When Rh substituting for Ta in amorphous Ta36Si14N50 (mean over sites) is calculated with RPBE on r2SCAN geometries (remark: not checked against measurements; a learned potential made the glass; only 1 site gave a value; sites were chosen for an easy hop of the host's atom), the ΔE‡ for the hop into a neighboring Ta vacancy is 1.52 eV. We ran r2SCAN+rVV10 on acetylacetone (enol) adsorbed on aminated monoclinic HfO2(001), with 3.8 bridging NH2 and 3.8 bridging OH per nm² (coverage 0.95 per nm², intact) (remark: not checked against measurements; the surface is metastable, as it has a lower form; at best metastable, as a reacted form is lower in r2SCAN+rVV10) and found that its ΔE_ads (negative means binding) is -0.82 eV. When the reaction AlH(acac)* → Al(acac)* + H* on Al-terminated θ-CuAl2(001) (acac: acetylacetonate) is calculated with RPBE//rev-vdW-DF2 (remark: the surface itself rearranges), the barrier height from the adsorbed reactant to the transition state is 1.07 eV. When the reaction O-[C4H12NSi]* + Ru(EtCp)(NC4H4) → O-Ru(NC4H4)* + [C4H12NSi]EtCp (Ru(EtCp)(NC4H4) = (ethylcyclopentadienyl)(pyrrolyl)ruthenium) at a full inhibitor layer of bis(dimethylamino)dimethylsilane (bound by SiMe2(NMe2)2 + H* → SiC4H12N* + C2H7N; 2.1 per nm²) on amorphous SiO2 with 4.1 OH/nm² (1.45 nm² cell) is calculated with HSE06-D3(BJ)//r2SCAN+rVV10 (remark: not checked against measurements; a higher saddle may lie on the way; from a constrained structure, not a true saddle; one patch of a glass that a learned potential made; the slab has a lower form), the apparent barrier (transition state vs. separated reactants) is 3.21 eV and the energy barrier with respect to the adsorbed state is 3.93 eV. We ran r2SCAN+rVV10 on (001)-oriented polar orthorhombic Hf0.5Zr0.5O2 (space group Pca2_1) between short-circuited titanium-terminated TiN(111) electrodes (8 cation planes thick, ordered alloy, rock-salt TiN strained to fit the film, abrupt single-domain model, polarization counted from cubic fluorite, with 1 O added for each outermost cation at its top interface) (remark: not checked against measurements; a band edge is near the Fermi level in r2SCAN+rVV10, so carriers may spill into the film; such voltages were far off in lab checks, mostly with the wrong sign) and found that its built-in bias from the top-minus-bottom electron barrier difference at zero electric displacement is 0.25 V. We ran r2SCAN-D4//ωB97X-D3(BJ) on the gas-phase electron-impact dissociative ionization MoOF2 + e⁻ → F⁺ + MoOF + 2e⁻ (remark: not checked against measurements) and found that its reaction threshold energy from thermochemistry at 0 K is 23.13 eV. We ran r2SCAN with half a core hole on an O atom (neighbours Ga at 1.85 Å (which has 4 O), Zn at 1.98 Å (4 O), Zn at 2.00 Å (4 O), Zn at 2.29 Å (4 O); 2.15 Å from the defect) at an O vacancy (charge +2; the missing O was bonded to 1 Ga and 2 Zn; nearest metals Zn at 1.9 Å, Zn at 2.0 Å, Ga at 2.2 Å, Zn at 3.3 Å and Ga at 3.5 Å) in underdense amorphous InGaZnO4 of density 5.24 g/cm³ (1 eV broadening, energy scale calibrated to ZnO's measured peak) (remark: such values missed their lab check; a learned potential made the glass) and found that its E_onset (O K-edge, σ = 0.25 Mb) is 532.41 eV, its center of gravity of the O K-edge absorption from 528 to 548 eV is 538.85 eV, its O K-edge XANES peak energy (peak 1 of 4) is 534.1 eV, its E_peak (O K-edge XAS, 2nd of 4 peaks) is 536.5 eV, its hν at O K-edge XAS peak 3 of 4 is 542.8 eV and its X-ray absorption peak energy Ep (O K edge, 4th of 4 peaks) is 547.0 eV. We ran HSE06 on r2SCAN+rVV10 geometries on F-doped, Ti-deficient anatase TiO2 (4 F_O + 1 V_Ti in 16 f.u.) (lowest arrangement found, stress-free) (remark: the same calculation in r2SCAN+rVV10 missed its lab check; these methods wrongly put other TiO2 phases below rutile) and found that its E − E_rutile is -64.4 meV per formula unit.